First-principles data

Q: What does DFT (r2SCAN) give for BaPt4Au8 [I4/mmm]?
A: The volume-normalized absorption cross section of a small nanosphere in water (400–700 nm) is 19 μm²/μm³ and the volume-normalized absorption cross section of a small nanosphere in water (700–1350 nm) is 5.7 μm²/μm³.

Task: estimate the DFT (r2SCAN) result for Sr2PtSi3 [P6/mmm, #191].
Answer: N_4d(EF) of Sr in states/(eV·Sr atom) 0.37, N_5d(EF) of Pt in states/(eV·Pt atom) 0.23 and N_3p(EF) of Si in states/(eV·Si atom) 0.42

Task: estimate the r2SCAN+rVV10 shifted to the HSE06 gap result for SbAsO4 [P21/m, #11].
Answer: n(589 nm) at 43° from c 1.91, n(589 nm) at 47° from the a axis 2.02 and refractive index along the b axis at 589 nm 2.09

Q: What does r2SCAN+rVV10 give for BaPdSb [P63/mmc, #194]?
A: The Im ε_inter at ħω = 3 eV is 4.5 and the Im ε_inter at ħω = 5 eV is 6.3.

Q: What does DFT (r2SCAN) give for HfCu2Zn2 [Pmmn, #59]?
A: The N(EF) with SOC is 0.40 per eV per atom and the SOC-corrected cohesive energy is 3.49 eV atom⁻¹.

Q: What does DFT (r2SCAN) give for Rb3BaMg2F9 [P-3m1, #164]?
A: The hole effective mass mh* in the (001) plane is 9.1 m0.

Task: estimate the r2SCAN shifted to the HSE06 gap+SOC result for Na2PbMgF6 [R3, #146].
Answer: static refractive index n(0) 1.54, high-frequency dielectric constant 2.37, index of refraction n for 589 nm light 1.56, optical birefringence (λ → ∞) 0.006, birefringence at a wavelength of 589 nm 0.005 and Abbe value 38

Q: What does DFT (r2SCAN) give for Ca3Si4 [Immm, #71]?
A: The Im ε_inter at ħω = 3 eV is 14 and the Im ε_inter at ħω = 5 eV is 7.9.

Q: What does DFT (r2SCAN) give for FeAgAl2 [P4/mmm, #123]?
A: The worst-axis resistivity scaling figure of merit ρ0 × λ is 23.9 ×10⁻¹⁶ Ω m².

Q: What does r2SCAN+rVV10 give for Sr2ScHfAs4 [P2/m]?
A: The absolute value of the nuclear quadrupole coupling constant of hafnium is 239 MHz and the highest zero-field quadrupole resonance frequency of the Hf nuclei is 46.9 MHz.

Q: What does DFT (r2SCAN) give for WNi12In3 [P4/mmm, #123]?
A: The mean atoms-in-molecules (AIM) basin volume for W is 13.4 Å³, the mean atoms-in-molecules (AIM) basin volume for Ni is 11.8 Å³ and the mean atoms-in-molecules (AIM) basin volume for In is 14.1 Å³.

Task: estimate the r2SCAN+rVV10 result for C2H4AgN5O5 [Cc, #9].
Answer: electron band mass 15.00 m0

Task: estimate the DFT (r2SCAN) result for Hf2ZrS [Cmcm, #63].
Answer: absolute value of the nuclear quadrupole coupling constant of zirconium 47.2 MHz, highest zero-field quadrupole resonance frequency of the Zr nuclei 14.1 MHz, principal component of the electric field gradient at the sulfur site 1.73 ×10²¹ V/m², EFG asymmetry parameter η at the S site 0.84, absolute value of the nuclear quadrupole coupling constant of sulfur 2.91 MHz and highest zero-field quadrupole resonance frequency of the S nuclei 1.62 MHz

Q: What does DFT (r2SCAN) give for SrRhPdGe2 [I-4m2]?
A: The volume-normalized absorption cross section of a small nanosphere in water (400–700 nm) is 22 μm²/μm³ and the volume-normalized absorption cross section of a small nanosphere in water (700–1350 nm) is 8.7 μm²/μm³.

Task: estimate the r2SCAN+U result for Fe2V3P6O24Te [P1, #1].
Answer: mean Bader effective charge QB of Fe 1.58 e, mean Bader effective charge QB of V 2.17 e, mean Bader effective charge QB of P 3.90 e, mean Bader effective charge QB of O -1.48 e and mean Bader effective charge QB of Te 2.56 e

Task: estimate the DFT (r2SCAN) result for Sc2MgCSb [P4/mmm, #123].
Answer: N_3d(EF) of Sc in states/(eV·Sc atom) 0.73, N_2p(EF) of C in states/(eV·C atom) 0.091, N_5s(EF) of Sb in states/(eV·Sb atom) 0.011 and N_5p(EF) of Sb in states/(eV·Sb atom) 0.055